Computed values

compound  space group  system  functional  remark  result
cubic carborundum  F$\bar{4}$3m, no. 216  screw-oriented perfect dislocation, Burgers vector 1/2⟨110⟩, line along ⟨110⟩, core structure: glide set, reconstructed with a double period, dipole array with cores 15 Å apart  r2SCAN  not checked against measurements  dislocation core energy with the core cutoff radius set to b 1.019 eV/Å; E/L (core + elastic) 1.999 eV/Å; elastic energy prefactor Kb²/(4π) of the dislocation line 0.899 eV/Å; dislocation excess volume per unit length 2.1 Å³/Å
hexagonal aluminium nitride  P6$_3$mc, no. 186  pure screw threading dislocation with b = [0001], b = [0001], line direction [0001], lowest-energy core found, dislocation dipole with 19 Å core separation  r2SCAN  not checked against measurements  dislocation core energy with the core cutoff radius set to b 3.321 eV/Å; E/L (core + elastic) 4.407 eV/Å; elastic energy prefactor Kb²/(4π) of the dislocation line 1.522 eV/Å; dislocation excess volume per unit length 0.6 Å³/Å
Co  P63/mmc  prismatic ⟨a⟩ edge dislocation, Burgers vector 1/3⟨11-20⟩, line along [0001], glide plane (1-100), dipole array with cores 20 Å apart  RPBE  not checked against measurements; includes a splitting whose width the cell sets  dislocation core energy with the core cutoff radius set to b 0.314 eV/Å
Cu  Fm-3m  1/2⟨110⟩ 60° dislocation, Burgers vector 1/2⟨110⟩, line along ⟨110⟩, glide plane (111), dipole array with cores 22 Å apart  PBEsol  not checked against measurements; includes a splitting whose width the cell sets  dislocation core energy with the core cutoff radius set to b 0.081 eV/Å
cubic zinc monoselenide  F$\bar{4}$3m, no. 216  vacancy-type Frank partial dislocation, b = 1/3⟨111⟩, line direction ⟨110⟩, stacking fault on (111), lowest-energy core structure found, dislocation dipole array with core separation 17 Å  r2SCAN  not checked against measurements; a split core, whose energy depends on the cell  E$_c$ at r$_0$ = b, Se/Zn core average 0.724 eV/Å; average line energy of the Se- and Zn-terminated dislocation cores, sum of core, elastic strain and fault terms 0.845 eV/Å
C  Fd-3m  perfect 60° dislocation, Burgers vector 1/2⟨110⟩, line along ⟨110⟩, glide plane (111), core structure: glide set, with a 5/7 ring and its core atoms paired along the line, dipole array with cores 12 Å apart  r2SCAN  not checked against measurements  dislocation core energy with the core cutoff radius set to b 1.165 eV/Å; E/L (core + elastic) 3.746 eV/Å; elastic energy prefactor Kb²/(4π) of the dislocation line 1.817 eV/Å; dislocation excess volume per unit length 2.1 Å³/Å
cubic vanadium metal  Im$\bar{3}$m, no. 229  71° mixed dislocations with b = 1/2⟨111⟩, Burgers vector b = 1/2⟨111⟩, line direction ξ = ⟨111⟩, glide on (110), dipole supercell, d$_{core}$–core = 21 Å  PBEsol  not checked against measurements  dislocation core energy with the core cutoff radius set to b 0.251 eV/Å; E/L (core + elastic) 0.540 eV/Å; elastic energy prefactor Kb²/(4π) of the dislocation line 0.175 eV/Å; dislocation excess volume per unit length -0.3 Å³/Å
cubic columbium  Im$\bar{3}$m, no. 229  1/2⟨111⟩ dislocation of screw character, Burgers vector b = 1/2⟨111⟩, dislocation line ∥ ⟨111⟩, periodic dipole array, core–core distance 24 Å  PBEsol  not checked against measurements  dislocation core energy with the core cutoff radius set to b 0.167 eV/Å; E/L (core + elastic) 0.390 eV/Å; elastic energy prefactor Kb²/(4π) of the dislocation line 0.141 eV/Å; dislocation excess volume per unit length 1.9 Å³/Å